{"compound": "Ga2Te5 (digallium pentatelluride)", "space_group": "C2/m, #12", "system": "two-dimensional structure, 2-layer-thick film", "method": "HSE06+D3", "mean distance to the closest neighbouring atom [angstrom]": 2.657, "vertical distance between the top and bottom atoms [angstrom]": 10.84, "mean interlayer d-spacing [angstrom]": 6.819}